* Sn3SiO5 (space group P21): r2SCAN magnetic moment 0.00 μB per atom
* Sr3LuGaO6 (space group R-3c): HSEsol magnetic moment 0.00 μB per atom
* LaAlB4 (space group Pbam, orthorhombic): r2SCAN magnetic moment 0.00 μB per atom
* Co3Ni8IrSb12 (space group P-31m, trigonal): r2SCAN (remark: the magnetic order is undecided) magnetic moment 0.00 μB per atom
* Rb2TiO2(OH)2 (space group C2/c): HSE06 magnetic moment 0.00 μB per atom
* Ba7Ca8Zn(O2)16 (space group P1, triclinic): PBE0 magnetic moment 0.00 μB per atom
* TiMoN2 (space group Pmmn, orthorhombic): r2SCAN magnetic moment 0.00 μB per atom
* Rb2LiInF6 (space group Fm-3m, cubic): r2SCAN magnetic moment 0.00 μB per atom
* BiScO4 (space group P2/c): HSE06 magnetic moment 0.00 μB per atom
* Ca15Eu(O2)16 (space group C2, monoclinic): r2SCAN (remark: the magnetic order is undecided) magnetic moment 0.15 μB per atom
* Ca8Sn (space group I4/mmm, tetragonal): r2SCAN magnetic moment 0.00 μB per atom
* BaLaAlTiO6 (space group P4mm, tetragonal): r2SCAN magnetic moment 0.00 μB per atom